DFT results

compound & symmetry & system & method & result \\
\hline
monoclinic AgHg$_2$InS$_4$ & Cm & substitutional copper impurity at the mercury site (site 1 of 2), 1 in 8 & PET-OMat-S (machine-learned potential) & substitution energy E$_{sub}$ 0.03 eV \\
cubic MnAl & Pm-3m & substitutional molybdenum impurity at the manganese site, 1 in 16 & r2SCAN+rVV10 & DOS within ~0.4 eV of E$_F$ 0.516 states/eV per atom; degree of spin polarisation around E$_F$ -42.00 %; cell spin magnetic moment 50.39 Bohr magnetons; highest spin magnetic moment among all atomic sites 3.481 Bohr magnetons \\